Computed values

* Li3LuAs2 (P-3m1): r2SCAN mean electron mass 0.36 m_e
* monoclinic InSe (C2/m): r²SCAN+rVV10 mean Bader charge (In) 0.83 e, mean Bader charge (Se) -0.83 e
* CsRb3Ag2As2 (Pm): r²SCAN+rVV10 electron density of states mass 0.41 m_e, effective density of conduction states at 300 K 6.6e+18 per cm³, distance to the next conduction band 0.25 eV, hole mass 3.3 m_e, hole density of states mass 3.4 m_e, effective density of valence states at 300 K 1.6e+20 per cm³
* Bi2TeO6 (P21/c): r2SCAN distance to the next valence band 0.00 eV
* orthorhombic CuHg2AlTe4 (Pmn21): HSE06 theoretical least direct gap 1.01 eV, theoretical band gap with spin-orbit coupling 0.77 eV, theoretical least direct gap with spin-orbit coupling 0.77 eV
* triclinic Pt2O3F2 (P-1): r2SCAN mean Bader charge (Pt) 1.76 e, mean Bader charge (O) -0.79 e, mean Bader charge (F) -0.57 e
* monoclinic Li4ZnSeO6 (C2): r²SCAN shifted to the HSE06 gap refractive index at long wavelengths 1.81, electronic permittivity 3.28, refractive index at 589 nm 1.84, birefringence at long wavelengths 0.023, birefringence at 589 nm 0.024, Abbe number 49
* trigonal TlGeVCl6 (P312): r²SCAN+U+rVV10 electron mass (in the ab plane) 3.3 m_e, electron mass (along c) 7.0 m_e
* tetragonal Sr2TiPd3Sb4 (P-4m2): r2SCAN nearest neighbours (Pd–Sb) 2.70 Å, nearest neighbours (Ti–Sb) 2.75 Å, nearest neighbours (Sr–Pd) 3.47 Å
* cubic CaCu4In (F-43m): r2SCAN volume 15 Å³/atom
* triclinic C24H26N2O14Zn2 (P-1): r²SCAN+rVV10 mean Bader charge (N) -1.35 e, mean Bader charge (H) 0.26 e, mean Bader charge (Zn) 1.35 e, mean Bader charge (C) 0.45 e, mean Bader charge (O) -1.25 e
* Ni2Cu (I4/mmm): r2SCAN log moment slope with log volume 1.07, hydrostatic bulk modulus 196 GPa
* monoclinic Na2UPu2Se6 (C2/m): r²SCAN+rVV10 hole mass (along a) 0.76 m_e, hole mass (along b) 2.3 m_e, hole mass (normal to the ab plane) 18 m_e
* tetragonal Tl2TiCl5F (I4mm): r²SCAN+rVV10 nearest neighbours (Ti–F) 1.81 Å, nearest neighbours (Ti–Cl) 2.35 Å, nearest neighbours (Tl–Cl) 3.36 Å
* tetragonal La2Pd2O5 (P42/m): r2SCAN energy of formation -2.4 eV/atom
* Ca3SeO6 (R-3): r2SCAN field gradient Vzz (Ca) -1.70 ×10²¹ V/m², field gradient's asymmetry (Ca) 0.97, quadrupole coupling size (Ca) 1.68 MHz, highest NQR line (Ca) 0.324 MHz
* cubic ordered Mg0.25Zn0.75Se (P-43m): r2SCAN field gradient Vzz (Mg) 0.00 ×10²¹ V/m², field gradient Vzz (Zn) -0.80 ×10²¹ V/m², field gradient's asymmetry (Zn) 0.00, quadrupole coupling size (Zn) 2.35 MHz, highest NQR line (Zn) 0.705 MHz, field gradient Vzz (Se) -9.80 ×10²¹ V/m²
* HfTiCu (P4/mmm): r2SCAN electrons per atom (filled shells, Hf 5d) 3.2, band centre from the Fermi level (filled shells, Hf 5d) -1.86 eV, electrons per atom (filled shells, Ti 3d) 2.9, band centre from the Fermi level (filled shells, Ti 3d) -1.43 eV, electrons per atom (filled shells, Cu 3d) 9.7, band centre from the Fermi level (filled shells, Cu 3d) -3.52 eV
* orthorhombic BaV2O6 (C222): r²SCAN shifted to the HSE06 gap refractive index at long wavelengths 1.97, electronic permittivity 3.88, refractive index at 589 nm 2.03, birefringence at long wavelengths 0.078, birefringence at 589 nm 0.083, Abbe number 24
* rhombohedral BaCa2Zn2Ge2 (R-3m): r2SCAN resistivity times mean free path along worst axis 165 ×10⁻¹⁶ Ω m²
* hexagonal TaCoGa (P-62m): r2SCAN magnetisation 0.28 T, spin polarisation at Fermi level 10 %
* Cu2AlSeS2 (Cc): r2SCAN elastic constant (C44) 21.5 GPa, elastic constant (C55) 25.9 GPa, elastic constant (C66) 33.7 GPa, elastic constant (C15) 10.5 GPa, elastic constant (C25) -12.2 GPa, elastic constant (C35) -1.6 GPa
* tetragonal ScRh4B4 (P42/nmc): r2SCAN field gradient Vzz (Sc) -3.41 ×10²¹ V/m², field gradient's asymmetry (Sc) 0.00, quadrupole coupling size (Sc) 18.1 MHz, highest NQR line (Sc) 3.89 MHz, field gradient Vzz (Rh) -2.73 ×10²¹ V/m², field gradient's asymmetry (Rh) 0.66
* trigonal Rb3AgCo2Cl8 (P-3m1): r²SCAN+U+rVV10 Curie Weiss temperature -28 K
* cubic TiPdCuAl (F-43m): r2SCAN (remark: metallic, and in good metals electrons carry most of the heat) bulk over shear modulus 3.23, longitudinal sound speed 5.65 km/s, transverse sound speed 2.65 km/s, mean sound speed 2.98 km/s, Debye temperature 366 K, minimum lattice thermal conductivity 1.0 W/(m K)
* orthorhombic Sr(AsF3)(AsF6)2 (P212121): r2SCAN electron mass (along a) 1.8 m_e, electron mass (along b) 4.5 m_e, electron mass (along c) 6.6 m_e
* Cs2TaClF6 (C2/m): r²SCAN shifted to the HSE06 gap onset of direct absorption at 1 per μm 4.65 eV, theoretical onset above band gap 0.01 eV, onset of direct absorption at 10 per μm 7.94 eV, direct absorption at 589 nm 0.00 per μm, efficiency of an ideal solar cell 0.5 μm thick by direct absorption 0.0 %
* monoclinic PrYb3S6 (P21/m): r²SCAN+rVV10 (remark: One compound that might be among its lowest competing phases, Pr4Yb11S22 (structure by analogy, space group C2/m, with 37 atoms in its primitive cell), went uncalculated, so the energy above the hull may be too low) energy above hull 52 meV/atom
* tetragonal RaCu2O4 (I41/a): r²SCAN + spin-orbit coupling valence spin splitting 0.00 meV, valence spin splitting coefficient α 0.00 eV Å, conduction spin splitting 0.00 meV, conduction spin splitting coefficient α 0.00 eV Å
* orthorhombic CsTiON (Pca21): r2SCAN electrons per atom (filled shells, Cs 5p) 5.9, band centre from the valence band top (filled shells, Cs 5p) -7.74 eV, electrons per atom (filled shells, Ti 3d) 2.2, band centre from the valence band top (filled shells, Ti 3d) -2.20 eV, electrons per atom (filled shells, O 2p) 5.0, band centre from the valence band top (filled shells, O 2p) -1.86 eV
* tetragonal Ni2PdPtSi2 (P4mm): r2SCAN states at Fermi level with spin-orbit coupling 0.13 per eV per atom
* cubic MgZn4Sn (F-43m): r2SCAN absorption of a small sphere in water (400 to 700 nm) 3.8 μm²/μm³, absorption of a small sphere in water (700 to 1350 nm) 0.97 μm²/μm³